DD-PBE0 on HSE06 geometries gives Sc incorporated on the Hf sublattice (Sc_Hf) in monoclinic HfO₂ [P2₁/c] (charge +1, spin 1, about C1 symmetry, nucleus: O with 3 Hf at 2.04 to 2.14 Å, 2.71 Å from the atom with the most spin) (remark: a lower, rearranged state exists) a ¹⁷O isotropic hyperfine coupling constant of -2.97 MHz, an anisotropic ¹⁷O hyperfine coupling constant b (A∥ = a + 2b) of -3.56 MHz, an oxygen-17 quadrupole coupling constant (QCC) of 0.67 MHz and a local spin population from Voronoi analysis of 0.040 electrons.